{"formula": "Sc2O2Se", "sg": "I4/mmm", "xc": "DFT-PBE", "second-order elastic constant C33 [GPa]": 170.9, "second-order elastic constant C44 [GPa]": 2.59, "harmonic average of the effective mass of holes over crystal directions [m0]": 0.490}
{"formula": "GaAlAsSb", "sg": "P3m1", "xc": "DFT-PBEsol", "second-order elastic constant C33 [GPa]": 127.8, "second-order elastic constant C44 [GPa]": 27.06}
{"formula": "InAlAs2", "sg": "P3m1", "xc": "PBEsol+D3(BJ)", "second-order elastic constant C33 [GPa]": 135.2, "second-order elastic constant C44 [GPa]": 25.28, "isotropic Poisson ratio (VRH)": 0.299, "theoretical Vickers hardness (Hv, empirical model) [GPa]": 4.740, "longitudinal acoustic velocity (polycrystalline average) [km s⁻¹]": 4.764, "transverse acoustic velocity vT in polycrystalline form [km s⁻¹]": 2.552}
{"formula": "Ge3Si3N8", "sg": "R3", "xc": "DFT-PBEsol", "second-order elastic constant C33 [GPa]": 468.0, "second-order elastic constant C44 [GPa]": 105.8}
{"formula": "HfNbN2", "sg": "P4/mmm", "xc": "DFT-PBEsol", "second-order elastic constant C33 [GPa]": 674.8, "second-order elastic constant C44 [GPa]": 113.0, "isotropic Poisson ratio (VRH)": 0.277, "longitudinal acoustic velocity (polycrystalline average) [km s⁻¹]": 6.813, "transverse acoustic velocity vT in polycrystalline form [km s⁻¹]": 3.785, "Debye temperature ΘD from the average sound velocity [K]": 565.9}
{"formula": "TaN", "sg": "P-62m", "xc": "DFT (LDA)", "second-order elastic constant C33 [GPa]": 740.1, "second-order elastic constant C44 [GPa]": 214.1}
{"formula": "LaYO3", "sg": "P3m1", "xc": "DFT (LDA)", "second-order elastic constant C33 [GPa]": 165.7, "second-order elastic constant C44 [GPa]": 79.51, "isotropic Poisson ratio (VRH)": 0.361, "longitudinal acoustic velocity (polycrystalline average) [km s⁻¹]": 5.651, "transverse acoustic velocity vT in polycrystalline form [km s⁻¹]": 2.634, "Debye temperature ΘD from the average sound velocity [K]": 363.4}
{"formula": "wurtzite ZnTe", "xc": "PBE+D3", "second-order elastic constant C33 [GPa]": 97.90, "second-order elastic constant C44 [GPa]": 18.90}
{"formula": "BP", "sg": "R-3m", "xc": "PBE+D3(BJ)", "second-order elastic constant C33 [GPa]": 415.5, "second-order elastic constant C44 [GPa]": 145.1}
{"formula": "scheelite HfGeO4", "xc": "DFT-PBE", "second-order elastic constant C33 [GPa]": 296.1, "second-order elastic constant C44 [GPa]": 70.08}
{"formula": "Na2TaNbO6", "sg": "P4/mmm", "xc": "DFT-PBEsol", "second-order elastic constant C33 [GPa]": 454.8, "second-order elastic constant C44 [GPa]": 77.76, "isotropic Poisson ratio (VRH)": 0.264, "longitudinal acoustic velocity (polycrystalline average) [km s⁻¹]": 7.901, "transverse acoustic velocity vT in polycrystalline form [km s⁻¹]": 4.474, "Debye temperature ΘD from the average sound velocity [K]": 641.9}
{"formula": "Ta2ZrN3", "sg": "P-62m", "xc": "DFT-PBE", "second-order elastic constant C33 [GPa]": 621.5, "second-order elastic constant C44 [GPa]": 153.9}